Simulation summary

Within rSCAN, a neutral Ca-on-Li antisite in LiCaN (Pnma) (24-atom cell) is found to have a net spin magnetic moment per cell of 0.926 Bohr magnetons and a largest single-site spin moment (m_max) of 0.106 Bohr magnetons.

Ga4As3P (P-43m) was studied in SevenNet-l3i5 (machine-learned potential), where its volume equals 22.9 Å^3/atom.

Within PET-OMAD-S (machine-learned potential), Pb3Se2Te (C2/c) is found to have a volume of 30.1 Å^3/atom.

Within PBE, phi-AgIn₂ (101) (11.2 Å film) is found to have an average nearest-neighbor distance of 2.923 Å, a distance between the top and bottom atomic planes of the slab of 9.838 Å and a smallest interatomic separation of 2.888 Å.

A neutral interstitial O atom in tetragonal WSi₂ (I4/mmm, tetragonal) (under +1% of biaxial strain in the (001) plane, 27-atom cell) was studied in PBE, where its N(E) within ~0.4 eV of E_F equals 0.196 states/eV per atom.

CdHgSSe (112̄0) (P3m1, trigonal) (4.3 Å film) was studied in vdW-DF-cx, where its IP equals 5.88 eV.

Within PBEsol, LaScAs2O8 (I-4m2) (remark: doubtful) is found to have a m_h* (harmonic average over directions) of 1.605 m0.

Within GLLB-SC, hafnium tin carbide (HfSn₃C₄) (P4̄3m, cubic) is found to have a m_e* of 0.39 m0.

Within r²SCAN, a neutral vacant P site (site 2 of 2) in In₃Al₃P₂Sb₄ (P3m1, trigonal) (36-atom cell) is found to have a mean outward NN displacement Δr around the defect of -0.291 Å and a largest displacement magnitude among host-lattice atoms of 0.618 Å.

A neutral vacant Ge site (site 4 of 4) in SnSi₂Ge₃ (Cm, monoclinic) (36-atom cell) was studied in HSEsol (remark: doubtful), where its net spin magnetic moment per cell equals 0.000 Bohr magnetons.

Within PBEsol, yttrium niobium oxide (YNbO₄) (P2/c, monoclinic) (remark: without LO-TO splitting) is found to have a highest-frequency Γ mode without LO–TO splitting of 794 cm-1. In the lab, YNbO4 (M fergusonite (monoclinic), C2/c) shows a highest zone-centre phonon of 832 cm⁻¹ (Raman-active modes only, Raman spectroscopy).

La2Hf3CN4 (R-3m) was studied in PET-MAD-S 1.6 (machine-learned potential), where its elastic stiffness constant C44 equals 138.9 GPa and its Poisson's ratio (Voigt–Reuss–Hill average) equals 0.212.